Simulation summary

Q: What does r2SCAN+rVV10 give for the band of the rock of NH2 bonded to N and Ru (mixed with the twist of NH2 bonded to N and Ru; one mode per cell) at the reacting site after the step O-Ru(EtCp)* + N2H4 → O-Ru(NHNH2)* + EtCpH (earlier: Ru(EtCp)(dmpd) binds at O-H and loses dmpd as Hdmpd; dmpd = 2,4-dimethylpentadienyl) on low-cristobalite SiO₂(101) (single-silanol coverage: 4.9 nm⁻²) (slab model with a cell area of 1.6 nm²) (remark: the product may have lower forms; less sure, as it couples to atoms that were held)?
A: The contribution of the assigned motion to the band is 51 %.

Task: estimate the PBEsol on HSE06 geometries result for Ta substituting for Hf in orthorhombic hafnium oxide HfO₂ [Pca2₁, no. 29] (charge 0, spin 1/2, about C1 symmetry, nucleus: Hf with 7 O at 2.04 to 2.26 Å, 3.38 Å from the atom with the most spin) (remark: hardly checked against measurements for such a metal; the electron may be partly the host's own; the isotropic part lacks core polarization).
Answer: isotropic hyperfine coupling constant of ¹⁷⁷Hf 13.0 MHz and ¹⁷⁷Hf anisotropic hyperfine parameter b (A∥ = a + 2b) -0.52 MHz